r²SCAN run on Al₃Ge₂LiNa₆O₁₂ (P2/m) finished: bulk modulus = 135 GPa
r²SCAN run on Mg2Cr3N5 (P63/mmc) finished: bulk modulus = 224 GPa
r²SCAN+rVV10 run on AgAu₂₈Sr₁₆ (P2/m) finished: bulk modulus = 58 GPa
r²SCAN run on CsPdSe (C2/m) finished: bulk modulus = 23 GPa
r²SCAN run on CaNd₂Os₃Si₉ (Cmmm) finished: bulk modulus = 117 GPa
r²SCAN run on Zn2GaAsS2 (Imm2) finished: bulk modulus = 75 GPa
r²SCAN+rVV10 run on K2Cd3Te4 (Pm) finished: bulk modulus = 21 GPa
PBEsol run on Ta4Mo3PtC2N4 (P-6m2) finished: bulk modulus = 341 GPa
r²SCAN run on CoNi4Al3 (Cmmm) finished: bulk modulus = 179 GPa
r²SCAN run on BaCu₂GeSe₄ (P3₁21) finished: bulk modulus = 51 GPa
r²SCAN+rVV10 run on ordered MoTe₁.₅Se₀.₅ (P3m1) finished: bulk modulus = 42 GPa
r²SCAN run on AgPd₃ (Pm3̄m) finished: bulk modulus = 159 GPa
r²SCAN+rVV10 run on Cl₄₈GdNaPb₆Th₈ (P3̄) finished: bulk modulus = 19 GPa
r²SCAN run on Cu₂Ge₂LaN₂Sr (P4mm) finished: bulk modulus = 104 GPa
r²SCAN+rVV10 run on BiNaS₂ (C2/c) finished: bulk modulus = 50 GPa
r²SCAN run on L12 NbRh₃ finished: bulk modulus = 275 GPa
r²SCAN run on Mn6Ge (C2/m) finished: bulk modulus = 67 GPa
r²SCAN+rVV10 run on Sc₂Se₄Zn (Pnma) finished: bulk modulus = 66 GPa
PBEsol run on BaAl4 (I4/mmm) finished: bulk modulus = 55 GPa
r²SCAN run on Y3Sb5O12 (P4mm) finished: bulk modulus = 62 GPa
r²SCAN run on La₁₅O₁₆S₈Se₄Tc (Pm) finished: bulk modulus = 80 GPa
r²SCAN+D4 run on S₁₀Sc₃Ta₂ (C2/m) finished: bulk modulus = 36 GPa
r²SCAN run on B₂CW₂ (P6₃/mmc) finished: bulk modulus = 357 GPa
r²SCAN run on ordered NaHf₀.₇₅Ti₂.₂₅N₄ (Pm) finished: bulk modulus = 176 GPa
r²SCAN run on BaGeOs₂Sc₃ (P4/nmm) finished: bulk modulus = 64 GPa
r²SCAN+U run on Cr₂NiO₇ (C2/c) finished: bulk modulus = 54 GPa
r²SCAN run on Ti3Ru4Sb2 (R3m) finished: bulk modulus = 198 GPa
r²SCAN run on Hf₄MgMoN₆ (C2/m) finished: bulk modulus = 263 GPa
r²SCAN+U run on BeV2O6 (P-1) finished: bulk modulus = 19 GPa
r²SCAN+rVV10 run on Li₂MgSe₄Sn (Pc) finished: bulk modulus = 34 GPa
r²SCAN run on Pt₈Sc (I4/mmm) finished: bulk modulus = 246 GPa
r²SCAN run on CNTaTi (P6₃mc) finished: bulk modulus = 312 GPa